[transition-state theory on optB88-vdW//r2SCAN+rVV10] amorphous HfO2 with 6.7 OH per nm², dimethylbis(methylcyclopentadienyl)hafnium adsorbed, 1.19 nm² cell, gas at 10 Pa (remark: not checked against measurements; crowded by its periodic images; one patch of a glass that a learned potential made): log10 of the equilibrium fractional coverage by the intact molecule at 250 °C, ignoring reactions = -0.5
[transition-state theory on HSE06-D3(BJ)//r2SCAN+rVV10] amorphous SiO2 with 4.1×10¹⁴ OH/cm², tetraisopropoxohafnium adsorbed, 1.45 nm² cell, gas at 10 Pa (remark: not checked against measurements; one patch of a glass that a learned potential made; the slab has a lower form): log10 of the equilibrium fractional coverage by the intact molecule at 250 °C, ignoring reactions = -1.2
[transition-state theory on r2SCAN+rVV10] clean Mo(110) surface, MoO2Br2 adsorbed on a full inhibitor layer of aniline (bound by aniline → C6H6N* + ½ H2; 2.6 per nm²), 1.54 nm² cell, gas at 10 Pa (remark: not checked against measurements; the adsorbed precursor has a lower state, perhaps behind a barrier; the inhibitors move aside, over an unknown barrier; with estimated vibrations): log10 of the equilibrium fractional coverage by the intact molecule at 400 °C, ignoring reactions = -4.5
[transition-state theory on HSE06-D3(BJ)//r2SCAN+rVV10] amorphous Si3N4 film surface with NH2 and NH site densities of 4.3 and 4.3 nm⁻², respectively, Mo(CO)6 adsorbed on a full inhibitor layer of butyltrihydroxysilane (bound by Si(nBu)(OH)3 + NH2* → SiC4H11O3* + NH3; 3.4 per nm²), 1.16 nm² cell, gas at 10 Pa (remark: not checked against measurements; one patch of a glass that a learned potential made; the slab has a lower form; with estimated vibrations): log10 of the equilibrium fractional coverage by the intact molecule at 250 °C, ignoring reactions = -8.2
[transition-state theory on ωB97M-V//r2SCAN+rVV10] amorphous Al2O3 with 7.2×10¹⁴ OH/cm², H2 adsorbed on a full inhibitor layer of aniline (bound by aniline + OH* → C6H6N* + H2O; 4.5 per nm²), 1.11 nm² cell, gas at 10 Pa (remark: r2SCAN+rVV10 missed its lab check on layers' densities and losses; one patch of a glass that a learned potential made; the slab has a lower form): log10 of the equilibrium fractional coverage by the intact molecule at 250 °C, ignoring reactions = -8.7
[transition-state theory on r2SCAN+rVV10] clean Ru(0001) surface, isopropoxodimethylaluminium adsorbed on a full inhibitor layer of butanethiol (bound by BuSH → C4H9S* + ½ H2; 5.7 per nm²), 1.57 nm² cell, gas at 10 Pa (remark: not checked against measurements; with estimated vibrations): log10 of the equilibrium fractional coverage by the intact molecule at 250 °C, ignoring reactions = -9.9
[transition-state theory on rev-vdW-DF2//r2SCAN+rVV10] hydroxylated monoclinic ZrO2(-111) with 4.5 bridging OH nm⁻², MoCl5 adsorbed on a full inhibitor layer of acetylacetone (enol) (bound by Hacac + OH* → C5H7O2* + H2O; 3.0 per nm²), less one molecule per cell,, 1.33 nm² cell, gas at 10 Pa (remark: not checked against measurements; the reference layer relaxed to a lower form; with estimated vibrations): log10 of the equilibrium fractional coverage by the intact molecule at 400 °C, ignoring reactions = -8.6
[transition-state theory on optB88-vdW//r2SCAN+rVV10] TiN(100) (clean surface), bis(ethylbenzene)molybdenum adsorbed on a full inhibitor layer of bis(dimethylamino)dimethylsilane (bound by SiMe2(NMe2)2 → SiC4H12N* + C2H6N*; 1.1 per nm²), 1.78 nm² cell, gas at 10 Pa (remark: not checked against measurements; a structure isn't fully relaxed; with estimated vibrations): log10 of the equilibrium fractional coverage by the intact molecule at 250 °C, ignoring reactions = -5.7